First-principles data

At the hybrid DFT (HSE06) level, BaTaNO2 (No. 99) shows a cell parameter a of 4.046 angstrom, a unit cell dimension c of 4.332 angstrom, a calculated density of 8.531 g/cm3 and an average nearest-neighbor distance of 2.117 angstrom. At the DFT-PBEsol level, Tl2HfBr2I4 (C2/m) (remark: without LO-TO splitting) shows a highest-frequency Γ mode without LO–TO splitting of 199 cm-1.